crystal, symmetry, case, functional, remark, result
Hf5ZrN6, Cm, "neutral nitrogen vacancy (V_N) (site 4 of 6), 36-atom supercell", HSE06 hybrid DFT, -, density of states within about 0.4 eV of the Fermi level 0.212 states/eV per atom
Fe3Ge, Pm-3m, "Re substituting for Fe, 1 in 24", r2SCAN meta-GGA, -, density of states within about 0.4 eV of the Fermi level 0.472 states/eV per atom; spin polarisation near the Fermi level -11.42 %; net spin moment of the cell 59.88 μB; largest spin moment on one atom 2.800 μB
(100) Au3Ag2In2 surface, C2/m, thickness t = 11.8 Å, DFT (PBEsol), -, work function 4.38 eV
In6Ga2P3As5, P1, "neutral Ga vacancy (next to 1 As and 3 P), 32-atom cell", HSE06 hybrid DFT, -, calculated widest gap near the Fermi level 0.708 eV; calculated gap between filled and empty levels 0.000 eV
IrPt2, P-3m1, -, r2SCAN+SOC, -, energy of formation 0.07 eV/atom
Ca3Pd2As4, C2/m, "neutral arsenic vacancy (V_As) (next to 2 As and 1 Pd), 36-atom supercell", mTASK, -, density of states within about 0.4 eV of the Fermi level 0.278 states/eV per atom
(100) CaPdMnGe2 surface, I-4m2, thickness t = 8.3 Å, DFT-LDA, -, net moment 0.64 μB/atom
(100) LaCoNiP2 surface, I-4m2, thickness t = 5.7 Å, r2SCAN meta-GGA, doubtful, net moment 0.03 μB/atom
Mg5In4Al, P4/mmm, -, HSE06 hybrid DFT, -, density of states within about 0.2 eV of the Fermi level 0.328 states/eV per atom
(001) Ca2Pd2Au3 surface, C2/m, thickness t = 19.2 Å, r2SCAN+SOC, doubtful: it includes the strain energy of another functional's geometry, surface energy 1.17 J/m2
(100) Fr2AgAuCl6 surface, I4/mmm, thickness t = 7.2 Å, r2SCAN+rVV10, -, electron affinity 4.91 eV
(110) CoPt3 surface, Pmmm, thickness t = 6.6 Å, DFT (PBEsol), -, density of states within about 0.2 eV of the Fermi level 1.410 states/eV per atom; largest spin moment on one atom 2.088 μB
In3Ga3Al4P6Sb4, Cm, -, DFT (PBEsol), -, energy of formation -0.20 eV/atom
MgSnSb2, I-42d, "(110) surface, 9.2 Å film", vdW-DF3-opt1, doubtful: it includes the strain energy of another functional's geometry, surface energy 0.57 J/m2
(110) Zr4Al surface, I4/m, thickness t = 9.9 Å, r2SCAN+SOC, -, density of states within about 0.2 eV of the Fermi level 1.265 states/eV per atom
(100) FrGaP surface, Immm, thickness t = 3.9 Å, HSE06 hybrid DFT, -, ionization energy 3.86 eV
Ca2IrNi4Sb3, C222, "substitutional iron impurity at the nickel site (Fe_Ni) (site 3 of 3), 1 of 12 replaced", vdW-DF-cx, doubtful: it includes the strain energy of another functional's geometry, substitution energy 0.30 eV
MnSnIn4S8, R3m, "neutral Sn-on-S antisite (next to 3 In and 1 Sn), 28-atom cell, from the pure elements", SevenNet-l3i5 (machine-learned potential), not the ground state, defect formation energy 1.66 eV
Ti4Ni2P3, Amm2, -, optPBE-vdW, doubtful: it includes the strain energy of another functional's geometry, energy of formation -1.03 eV/atom
RhAuIn4, P4/mmm, "(101) surface, 14.8 Å film", HSE06 hybrid DFT, doubtful: it includes the strain energy of another functional's geometry, surface energy 0.80 J/m2
Lu6IrO12, R-3, -, MACE-MPA-0+D3(BJ) (machine-learned potential), -, elastic constant C44 76.25 GPa; highest zone-centre vibration of the computed cell 645.9 cm⁻¹; Poisson's ratio (Hill average) 0.315; longitudinal speed of sound in a polycrystal 4.989 km/s; transverse speed of sound in a polycrystal 2.594 km/s; elastic Debye temperature 371.3 K
(100) UCuPO surface, P4/nmm, thickness t = 3.7 Å, DFT (PBEsol), -, density of states within about 0.2 eV of the Fermi level 1.266 states/eV per atom; spin polarisation near the Fermi level 93.56 %; largest spin moment on one atom 1.495 μB
Ca4Mg, I4/m, "neutral magnesium-on-calcium antisite defect (Mg_Ca), 25-atom supercell, Ca-rich conditions", SG4, doubtful: it includes the strain energy of another functional's geometry, defect formation energy 0.29 eV
Nb2Pd9Bi, P4/mmm, "neutral palladium vacancy (V_Pd) (site 4 of 4), 24-atom supercell", r2SCAN+SOC, -, density of states within about 0.4 eV of the Fermi level 0.672 states/eV per atom
LaRhGa3, I4mm, "neutral lanthanum-on-gallium antisite defect (La_Ga) (5-fold site), 25-atom supercell", r2SCAN meta-GGA, -, density of states within about 0.4 eV of the Fermi level 0.524 states/eV per atom
(110) TiTa2Nb2 surface, C2/m, thickness t = 4.3 Å, mBEEF, doubtful: it includes the strain energy of another functional's geometry, surface energy 2.39 J/m2
NaCd2InS4, I-42m, "(100) surface, 12.1 Å film", r2SCAN meta-GGA, -, surface energy 0.61 J/m2
(100) Ag3PTe4 surface, Pmn2_1, thickness t = 8.6 Å, r2SCAN meta-GGA, -, ionization energy 4.68 eV
orthorhombic SiP2, Pnma, "sheet, 2 layers", r2SCAN+D3(BJ), -, electron affinity 4.21 eV
CuAg4Au3Al, Cm, -, PET-OMat-S (machine-learned potential), -, transverse speed of sound in a polycrystal 1.335 km/s; elastic Debye temperature 175.5 K
Sc5PS4, Immm, -, DFT (PBEsol), -, volume 17.3 Å³/atom
TiWCo4Ni2, Pmm2, -, PBEsol+DMFT, -, calculated band gap 0.00 eV